Formula	Space group	System	Method	Remark	Result
InCrO3	R3c	-	r²SCAN+rVV10	-	volume 10.9 Å³ per atom
YAl3N4	Cm	-	HSE06	-	theoretical band gap 3.71 eV
B2 IrAl	Pm-3m	-	r2SCAN	-	shear modulus 131 GPa; Young's modulus 334 GPa
Sr3Sc2O6	I4/mmm	(001)-oriented surface	HSE06, as a correction to r²SCAN+rVV10	about 0.5 eV more on a face of like energy	ionisation energy by HSE06 5.42 eV; electron affinity by HSE06 1.36 eV
Y2ReC2	Pnma	-	r²SCAN+rVV10	-	magnetic moment 0.00 μB per atom
Mg8Zn8Si16BiAs31	P1	-	HSEsol	-	theoretical band gap with spin-orbit coupling 1.48 eV; density 4.31 g/cm³; energy above competing phases 30 meV/atom
Ru2Si	Pnma	-	r2SCAN	-	formation energy -0.40 eV per atom
B33 HfNi	-	-	r2SCAN	-	bulk modulus 162 GPa
Cu2ZnSnTeSe3	Cm	-	the study of doping limits (r²SCAN, against HSE06's band edges)	-	n-type doping limit below the conduction-band bottom 0.19 eV; p-type doping limit above the valence-band top -0.09 eV
PbAl2Ge2O8	P2_1/c	-	r²SCAN+rVV10	-	magnetic moment 0.00 μB per atom
Sr16Sc7ZrW8O48	P1	-	r²SCAN+U	-	bulk modulus 162 GPa
LaCu4Al2	Pnma	slab: large	RPBE	-	adsorption energy of Cl by RPBE -1.823 eV
RbGd2Se6	Immm	-	HSE06	-	theoretical band gap 0.00 eV
PdZrF6	R-3	-	r2SCAN	-	volume 15.4 Å³ per atom
Nb3Au2	I4/mmm	-	r²SCAN+rVV10	-	formation energy -0.20 eV per atom
TiMn2Al5	I4/mmm	-	r2SCAN	-	mean energy of a set of vacancies 1.59 eV